Computed values

At the r²SCAN level, Ti3Nb2Sn3 (space group P63/mcm) shows an atomic volume of 19.7 A^3/atom.